Simulation summary

| Compound | Symmetry | Case | Theory | Near-Fermi-level density of states (DOS, window half-width ≈ 0.2 eV) [states/eV per atom] | avg. Fermi velocity v_F [10⁵ m/s] | Strain energy per atom [meV/atom] | Average in-plane stress (tensile positive) [GPa] |
|---|---|---|---|---|---|---|---|
| Ta2VMn | #10 | -1% (001) biaxial strain | vdW-DF-cx | 0.950 | 3.837 | 2.882 | -2.887 |